We ran r²SCAN on AgBaS<sub>2</sub>TeY in Cmcm, No. 63 (remark: doubtful) and found that its ε<sub>s</sub> is 15.7.

When Be<sub>2</sub>STe<sub>3</sub>Zn<sub>2</sub> in Cm, No. 8 is calculated with GGA-PBEsol, the ε<sub>s</sub> is 10.6.

We ran GGA-PBEsol on RbPtO6I in P312 (-1.6% biaxial strain in the (11-20) plane) and found that its ε<sub>s</sub> is 7.1.

We ran GGA-PBEsol on LuNaO<sub>6</sub>P<sub>2</sub> in R3, No. 146 and found that its ε<sub>s</sub> is 11.1.